NdSCl (space group P4/nmm, No. 129) by r2SCAN (remark: without LO-TO splitting) -> top optical phonon 300 cm-1
Pb<sub>3</sub>BiO<sub>6</sub> (space group R-3, No. 148) by SevenNet-l3i5 (machine-learned potential) (remark: without LO-TO splitting) -> top optical phonon 464 cm-1
Rh<sub>5</sub>Ni (space group Cmmm, No. 65) by PBEsol (remark: without LO-TO splitting) -> top optical phonon 245 cm-1
ScPt<sub>5</sub>Ga<sub>2</sub> (space group I4/mmm, No. 139) by PET-OMAD-S (machine-learned potential) (remark: without LO-TO splitting) -> top optical phonon 246 cm-1
tetragonal SnAg2BeS4 (space group I-42m, tetragonal) by PET-MAD-S 1.6 (machine-learned potential) (remark: without LO-TO splitting) -> top optical phonon 560 cm-1
ordered Cs<sub>0.5</sub>Rb<sub>0.5</sub>H (space group P4/mmm, No. 123), (110) biaxial strain, ε = +1.2% by PBEsol (remark: without LO-TO splitting) -> top optical phonon 706 cm-1
Na<sub>4</sub>UO<sub>5</sub> (space group I4/m, No. 87), +1.5% axial strain in the [001] direction by PBEsol (remark: without LO-TO splitting) -> top optical phonon 671 cm-1
Cd<sub>7</sub>Se<sub>5</sub>Te<sub>2</sub> (space group R3m, No. 160) by MACE-MPA-0 (machine-learned potential) (remark: without LO-TO splitting) -> top optical phonon 179 cm-1
Sr3Hg2P4 (space group C2/m) by PBEsol (remark: without LO-TO splitting) -> top optical phonon 407 cm-1
C<sub>2</sub>H<sub>12</sub>F<sub>6</sub>N<sub>6</sub>Ti (space group C2/m, No. 12) by r2SCAN+D3(BJ) (remark: without LO-TO splitting) -> top optical phonon 3573 cm-1
IrTeBr (space group P3m1, No. 156) by vdW-DF2 (remark: without LO-TO splitting) -> top optical phonon 201 cm-1
MgSn4Se5 (space group R-3m) by PET-OMat-S (machine-learned potential) (remark: without LO-TO splitting) -> top optical phonon 228 cm-1
AgLa<sub>2</sub>O<sub>3</sub>H (space group Immm, No. 71) by SevenNet-l3i5 (machine-learned potential) (remark: without LO-TO splitting) -> top optical phonon 1139 cm-1
Pb<sub>2</sub>HgSe<sub>3</sub> (space group Immm, No. 71) by MACE-MPA-0 (machine-learned potential) (remark: without LO-TO splitting) -> top optical phonon 128 cm-1
Al2Ga2SnO8 (space group C2/m) by MACE-MPA-0 (machine-learned potential) (remark: without LO-TO splitting) -> top optical phonon 783 cm-1
Sr<sub>2</sub>Zn<sub>2</sub>GeSn (space group P-6m2, No. 187) by PET-OMat-S (machine-learned potential) (remark: without LO-TO splitting) -> top optical phonon 202 cm-1
C<sub>4</sub>F<sub>4</sub>S<sub>3</sub> (space group P-1, No. 2) by r2SCAN+D3(BJ) (remark: without LO-TO splitting) -> top optical phonon 1531 cm-1
Zr<sub>10</sub>NbW (space group P-1, No. 2) by PBEsol (remark: without LO-TO splitting) -> top optical phonon 189 cm-1
TiZnGa (space group P63/mmc) by MACE-MPA-0 (machine-learned potential) (remark: without LO-TO splitting) -> top optical phonon 249 cm-1
Hg<sub>5</sub>S<sub>2</sub>Se<sub>2</sub>Te (space group C2/m, No. 12) by PBEsol (remark: without LO-TO splitting) -> top optical phonon 217 cm-1
alpha-Li<sub>3</sub>N, +2% equibiaxial strain in (0001), other strain components zero by r2SCAN (remark: without LO-TO splitting) -> top optical phonon 683 cm-1
AmI3 (space group P63/m) by PBEsol (remark: without LO-TO splitting) -> top optical phonon 109 cm-1
SbGa<sub>3</sub>N<sub>4</sub> (space group Cm, No. 8) by PET-OMat-S (machine-learned potential) (remark: without LO-TO splitting) -> top optical phonon 792 cm-1
PtPdLiGa (space group P4mm, No. 99) by PET-OMAD-S (machine-learned potential) (remark: without LO-TO splitting) -> top optical phonon 439 cm-1